Q: What does DD-RSH-CAM with spin-orbit coupling give for InGa2P3 (Cc)?
A: The theoretical band gap is 2.24 eV.

Q: What does r2SCANh give for indium vanadate (InVO4) (#63)?
A: The theoretical band gap is 4.55 eV.